First-principles data

| Formula | Symmetry | System | Theory | Workfunction [eV] |
|---|---|---|---|---|
| Ca3Ru2O7 | Cmc21 | (100) surface | r²SCAN | 2.58 |
| Heusler MgNi2In | - | (110) slab, NM calculation | r²SCAN | 4.31 |
| La3RuGe3 | Cmcm | (021) slab | r²SCAN | 2.79 |
| GdPd3 | Pm-3m | (221) slab | r²SCAN | 3.93 |
| D03 Fe3Co | Fm-3m | (210) slab | r²SCAN | 4.24 |
| Ce2NiRh3 | R-3m | (10-14) surface | r²SCAN | 3.10 |
| Sc3SbSe2 | P-3m1 | (01-12) surface | r²SCAN | 3.31 |
| gamma2-Mn5Al8 | R3m | (11-20) surface | r²SCAN | 4.31 |